crystal & symmetry & system & functional & remark & Bader charge of B (ground state) [e] & change in the Bader charge of B (from the perfect crystal) [e] \\
\hline
h-BN & P63/mmc & Si on B's site next to a vacancy of N, at the measured lattice, charge +2, atom: B with 2 N at 1.39 to 1.40 Å, 1.5 Å from the defect & DFT-r2SCAN & the vacancy's electrons may be shared out unevenly & 1.82 & -0.40 \\